Simulation summary

RhPt3Sb8 (#148), neutral Pt vacancy defect, periodic cell with 24 atoms
functional: OFR2
electronic density of states near the Fermi level (within about 0.4 eV): 0.422 states/eV per atom

Ni3InSnS2 (#166), Ge-for-In substitution, site fraction 1/4
functional: SCAN+rVV10
electronic density of states near the Fermi level (within about 0.4 eV): 0.463 states/eV per atom

VRh2Ga (#139), neutral Ga-on-vanadium antisite, periodic cell with 32 atoms
functional: BLYP
electronic density of states near the Fermi level (within about 0.4 eV): 0.804 states/eV per atom
spin polarisation in the vicinity of the Fermi level: 30.12 %
total spin magnetic moment of the cell: 3.031 μ_B
maximum site-projected spin moment: 0.652 μ_B

V4AuSiC2 (#187), neutral C-on-Si antisite, periodic cell with 32 atoms
functional: rMS-RPBEl
electronic density of states near the Fermi level (within about 0.4 eV): 0.655 states/eV per atom

Ni5GeSi (P4/mmm)
functional: HSE
electronic density of states near the Fermi level (within about 0.4 eV): 0.194 states/eV per atom

Sc2Zr3C4 (#12)
functional: r²SCAN
electronic density of states near the Fermi level (within about 0.4 eV): 0.357 states/eV per atom

Pd6NiAu2Sn6 (P3m1), In substituting for Sn (site 4 of 6), 1 in 18
functional: HSE
electronic density of states near the Fermi level (within about 0.4 eV): 0.310 states/eV per atom

Hf2CoRh (#123)
functional: MS-PBEl
remark: doubtful: the cells may be in different spin or electronic states, so their differences needn't come from the stated change
electronic density of states near the Fermi level (within about 0.4 eV): 0.979 states/eV per atom

Ta2W2S3Se5 (Cm)
functional: r2SCAN+D3(BJ)
electronic density of states near the Fermi level (within about 0.4 eV): 0.331 states/eV per atom

WSi4C5 (#160), P-for-C substitution (site 1 of 5), 6.67% P doping
functional: r2SCAN+rVV10
electronic density of states near the Fermi level (within about 0.4 eV): 0.211 states/eV per atom

MgScAu2 (#194), neutral Mg-on-Sc antisite, periodic cell with 32 atoms
functional: r2SCAN+SOC
electronic density of states near the Fermi level (within about 0.4 eV): 0.503 states/eV per atom

Ag2Zn3Al2 (#12)
functional: GGA-PBEsol
electronic density of states near the Fermi level (within about 0.4 eV): 0.305 states/eV per atom

Cu2Al3 (#164)
functional: HSE
electronic density of states near the Fermi level (within about 0.4 eV): 0.203 states/eV per atom

MnV2Co6Ge3 (Immm)
functional: GGA-PBEsol
electronic density of states near the Fermi level (within about 0.4 eV): 0.801 states/eV per atom
spin polarisation in the vicinity of the Fermi level: 15.90 %
Voigt–Reuss–Hill shear modulus: 89.04 GPa
Young's modulus (Voigt–Reuss–Hill average): 235.7 GPa
maximum phonon frequency at Γ (simulation cell): 289.7 cm^-1
maximum site-projected spin moment: 3.239 μ_B

CdO (#225)
functional: vdW-DF-C09
electronic density of states near the Fermi level (within about 0.4 eV): 0.291 states/eV per atom

Ta5W (#65), neutral Ta-on-W antisite, periodic cell with 24 atoms
functional: GGA-PBEsol
electronic density of states near the Fermi level (within about 0.4 eV): 1.160 states/eV per atom